DFT results

## N(CH$_3$)$_2$ detachment on Al/Sc-terminated Al$_3$Sc(111) (Al(N(CH$_3$)$_2$)(acac) → Al(acac) + N(CH$_3$)$_2$, all species adsorbed), acac: acetylacetonate
RPBE//rev-vdW-DF2 results
activation energy from the adsorbed reactant: 0.97 eV

## the reaction CH3NH2* → CH3* + NH2* on N-terminated ε-TaN(10-11)
RPBE//rev-vdW-DF2 results
remark: not checked against measurements
ΔE$_r$ (each adsorbed species calculated separately): -1.31 eV

## gaseous In(OEt)⁻, doublet, anion of: ethoxoindium
ωB97X-D3(BJ) results
In–O distance: 2.109 Å

## reaction CN* → C* + N* on Mo/Si-terminated tetragonal MoSi2(110)
harmonic transition-state theory on r²SCAN+rVV10//rev-vdW-DF2 results
remark: the same calculation in rev-vdW-DF2 missed its lab check on barriers
log10(k$_f$/s⁻¹) at 200 °C: -3.3
log10(k$_f$/s⁻¹) at 300 °C: -0.5
log10(k$_f$/s⁻¹) at 400 °C: 1.5
log10(k$_{rev}$/s⁻¹) at 300 °C, per site at unit coverages: -14.2

## bare a-Al$_2$O$_3$, surface Al atom (bonded to 3 O, and to Cl of the adsorbate; 0.2 Å below the adsorbate-free surface's top heavy atom) beside intact adsorbed HfCl4, adsorbate coverage of 0.90 per nm²
PBEsol ΔSCF on r²SCAN+rVV10 geometries results
remark: its lab check passed, but had no case like this; one small patch, and a learned potential made the glass; at best metastable, as a reacted form is lower
XPS chemical shift of Al 2p3/2 from the substrate component: 0.07 eV

## CO on clean MgO(100), molecular adsorbate, areal density 0.71 nm⁻²
r²SCAN+rVV10 results
shortest bond length between an C atom of the adsorbate and an Mg atom of the surface: 2.40 Å
largest-magnitude change in C-O bond length on adsorption (signed): 0.001 Å

## surface reaction cyclo[C(CH$_2$CH$_3$)(SiI$_2$)CHCHCHCH](ads) → EtCp(ads) + SiI$_2$(ads) on Ni-terminated δ-Ni$_2$Si(100) (b < a < c setting)
RPBE//rev-vdW-DF2 results
remark: not checked against measurements; a bond is so stretched that an adsorbate may be little more than its pieces
ΔE$_r$ (each adsorbed species calculated separately): -0.49 eV

## the 180° domain wall on (10-10) in wurtzite Zn0.750Be0.250O, the zigzag inversion boundary IDB*, one random arrangement of 216 sites
PBEsol on r²SCAN+rVV10 geometries results
remark: not checked against measurements
wall energy: 163 mJ/m²
average Peierls-type barrier for one-step motion of a flat domain wall: 278 mJ/m²

## one Ru atom on defect-free freestanding single-layer 1T-TiS$_2$
rev-vdW-DF2 on r²SCAN+rVV10 geometries results
remark: the same calculation in r2SCAN+rVV10 missed its lab check
E$_{ads}$ at the most favorable site, referenced to the isolated atom, positive for binding: 5.76 eV
ΔE$_{TS}$ for atom permeation, referenced to the gas-phase atom: -4.16 eV

## gas-phase dissociative ionization e⁻ + BH3(PMe3) → BH2(PMe3) + H⁺ + 2 e⁻
CCSD(T)//ωB97X-D3(BJ) results
remark: not checked against measurements
thermodynamic energy threshold E$_{thr}$ at 0 K: 17.52 eV

## gas-phase reaction LaH$_3$⁻ → LaH$_2$ + H⁻
ωB97M-V//ωB97X-D3(BJ) results
remark: not checked against measurements
D(0 K): 2.96 eV

## O vacancy near the interface of SiO$_2$ on both polar faces of 4H-SiC, 5.3 Å into the amorphous SiO2 from interface 2, the C face, (000-1), of 4H-SiC against SiO2, at a site bonded to 2 Si, Fermi level at the VBM of 4H-SiC, against O2 molecules
HISS results
remark: one site in one model; not checked against measurements
formation energy (q = +2): 4.21 eV
formation energy (q = +1): 5.64 eV
formation energy (q = 0): 5.92 eV

## 5-atom Al cluster on the bare (001) surface of tetragonal, β-Mo$_2$N-type W$_2$N, putative global minimum, unreacted with the surface
GGA-PBEsol results
remark: the same calculation in r2SCAN+rVV10 missed its lab check; the surface is metastable, as it has a lower form
−E$_{form}$ per atom of the adsorbed cluster, relative to isolated adatoms (positive = stable): 0.06 eV
single-atom removal energy, referenced to an isolated adatom on the surface: 0.13 eV
per-atom energy with the bulk metal as zero: -0.76 eV
binding energy per atom relative to free atoms (positive = bound): 4.57 eV
fragmentation energy into adsorbed clusters of 3 and 2 atoms: 0.48 eV

## Al dangling bond (backed by three N) near the interface of Si$_3$N$_4$ on the polar faces of Al$_{0.25}$Ga$_{0.75}$N, 0.7 Å into the Al0.25Ga0.75N from interface 1, the metal face, (0001), of Al0.25Ga0.75N against Si3N4, total charge 0, reaction: among the atoms of Al-H + HF, a step that breaks Al-H and N-H and forms H-H
r²SCAN+rVV10 results
remark: one path at one site in one model; a more direct path may be much lower; not checked against measurements
TS energy vs. isolated neutral passivated site + HF(g): -0.86 eV

## MoO$_2$Cl$_2$* → MoOCl$_2$* + O* on Mo(110) already carrying 10.7 × 10¹⁴ H adatoms/cm², cell cross-section 1.12 nm^2
harmonic transition-state theory on r²SCAN+rVV10//rev-vdW-DF2 results
remark: the same calculation in rev-vdW-DF2 missed its lab check on clean surfaces' barriers; the layer rearranges into a higher form than its reference, and a lower one may exist; may be too fast, as any rise to the separated fragments isn't counted
log10 γ (reaction probability per gas-phase collision with the surface, no blocking by the layer, 300 °C): 0.0

## HCl/m-HfO$_2$($\bar{1}$11) at a coverage of 3.1 HCl per nm², starting from the clean surface, 1.31 nm^2 surface supercell
r²SCAN+rVV10 results
remark: a rebuilt layer, which a real surface needn't reach; from a provisional projection
average Hf-O back-bond ICOHP before surface modification (bonds that stay intact, surface Hf that receives 1 added Cl): -4.81 eV
mean ICOHP of the intact Hf–O back bonds after modification, for surface Hf bonded to 1 added Cl: -4.54 eV